{"compound": "RbKAu₆S₄", "space_group": "No. 8", "system": "uniaxial [001] strain of -1.5%", "method": "PBE", "conduction-band effective mass [m_0]": 0.37}
{"compound": "Sn2GeSiO8", "space_group": "C2", "method": "PBE", "conduction-band effective mass [m_0]": 0.49}
{"compound": "Cu₂GaAlTe₄", "space_group": "No. 82", "system": "+2.4% strain along the [100] axis, no transverse cell relaxation", "method": "PBE", "conduction-band effective mass [m_0]": 0.06}
{"compound": "chalcopyrite CuGaS2", "space_group": "I-42d", "experiment": "electron mass = 0.13 m_e (phase-shift-difference)", "method": "PBE", "conduction-band effective mass [m_0]": 0.12}
{"compound": "hexagonal BN", "system": "uniaxial [0001] strain of +1.5%", "method": "LDA", "conduction-band effective mass [m_0]": 0.53}
{"compound": "TaNbO5", "space_group": "P2/m", "system": "+1.2% biaxial strain in the (001) plane", "method": "PBEsol", "remark": "doubtful", "conduction-band effective mass [m_0]": 1.37}
{"compound": "Zr2GeSiO8", "space_group": "I-4", "system": "-2% biaxial strain in the (100) plane", "method": "PBE", "remark": "doubtful", "conduction-band effective mass [m_0]": 1.64}
{"compound": "WSe₃", "space_group": "No. 130", "system": "-1.5% biaxial strain parallel to (001)", "method": "optB88-vdW", "conduction-band effective mass [m_0]": 0.34}
{"compound": "Ta₃NbO₁₀", "space_group": "No. 6", "system": "-2.4% biaxial strain parallel to (001)", "method": "PBEsol", "conduction-band effective mass [m_0]": 0.58}
{"compound": "cubic BaZrO3", "space_group": "Pm-3m", "system": "+0.75% shear strain between [001] and [110]", "method": "optB88-vdW", "conduction-band effective mass [m_0]": 0.50}
{"compound": "Ga₅AlP₆", "space_group": "No. 156", "system": "uniaxial [11̄00] strain of -1%", "method": "PBEsol", "conduction-band effective mass [m_0]": 0.31}
{"compound": "GeBiInTe₄", "system": "freestanding sheet, biaxial strain ε∥ = +1%", "method": "LDA", "conduction-band effective mass [m_0]": 0.24}